Calculated properties

Task: estimate the r2SCAN + SOC result for monoclinic AcIrH4 (#15).
Answer: valence-band spin splitting 0.00 meV, spin-splitting parameter α of the valence band 0.00 eV Å, spin-splitting energy ΔE (CB) 0.00 meV and k-linear conduction-band spin-splitting coefficient 0.00 eV Å

Q: What does DFT (r2SCAN) give for La4Mg3Ir2 (P2/m)?
A: The elastic constant C11 is 57.3 GPa, the elastic constant C12 is 33.8 GPa, the elastic constant C13 is 28.8 GPa, the elastic constant C22 is 79.6 GPa, the elastic constant C23 is 34.5 GPa and the elastic constant C33 is 57.6 GPa.

Task: estimate the DFT (r2SCAN) result for hannebachite (Ca2(SO3)2·H2O).
Answer: ΔE(VB1–VB2) 0.00 eV

Task: estimate the r2SCAN+U result for CsPuIrO6 (C2/m).
Answer: on-site magnetic moment m_Ir -0.71 μB

Task: estimate the r2SCAN+rVV10 result for Al3Te4 (R-3m).
Answer: ε_1 at 633 nm 9.5 and optical dielectric constant (imaginary part, 633 nm) 3.9

Q: What does r2SCAN+U give for tetragonal CoMn2O4 (#141)?
A: The ⟨V_Bader⟩(Co) is 11.2 Å³, the ⟨V_Bader⟩(Mn) is 7.9 Å³ and the ⟨V_Bader⟩(O) is 12.3 Å³.

Task: estimate the DFT (r2SCAN) result for orthorhombic Y3AuO (#63).
Answer: Y 4d partial density of states at the Fermi level per eV per Y atom 1.05, Au 5d partial density of states at the Fermi level per eV per Au atom 0.11 and O 2p partial density of states at the Fermi level per eV per O atom 0.036

Task: estimate the r2SCAN+rVV10 shifted to the HSE06 gap result for trigonal CsBiSnBr6 (#149).
Answer: refractive index for 589 nm light polarised normal to the c axis 2.12 and refractive index along the c axis at 589 nm 2.10